DFT results

| Formula | Space group | Method | Mean distance from Cs to its 5 nearest neighbours [Å] |
|---|---|---|---|
| CsRbSbF5 | Amm2 | DFT (r2SCAN) | 3.003 |